Formula  Symmetry  Method  Quadrupole coupling size (Sb) [MHz]  Highest NQR line (Sb) [MHz]
Ti2Pd8Sb  C2/m  r²SCAN  127  35.0